* ordered TiSi0.625Ge0.375 [Cm, no. 8], 4 GPa: PBE longest distance from Ti to its first shell of neighbours 3.272 Å, change in volume -2.894 %
* Sn2SSe [Pmn21], at 6 GPa: rVV10 lowest optical phonon at the zone centre (negative if imaginary) 33.70 cm⁻¹